Simulation summary

cubic TiC (space group Fm-3m, no. 225), Os_Ti center / r2SCAN / partial charge on osmium from Bader analysis 0.96 e / μ(Os) 0 μB / V_rel -1.7 Å3 / shortest Os-C interatomic distance 2.16 Å
cubic HfN (space group Fm-3m, no. 225), Os interstitial migration / r2SCAN / Q_Bader(Os), lowest-energy state -1.58 e / m_Os, lowest-energy state 0 μB / defect relaxation volume in the ground state 28.7 Å3 / closest Os-N contact in the lowest-energy structure 1.95 Å / closest Os-Hf contact in the lowest-energy structure 2.38 Å